Simulation summary

Ru diffusion along the coincidence interface of Cu(111) with Ru(0001), 13:12 surface cells in registry, relative rotation 16.1°, ruthenium strained by -2.7% and -2.7% by RPBE (remark: the same calculation in r2SCAN missed its lab check; an idealized interface) -> migration energy of the Ru–vacancy pair on Cu sites along [-101] 0.86 eV, migration energy of the Ru–vacancy pair on Cu sites along [1-21] 0.86 eV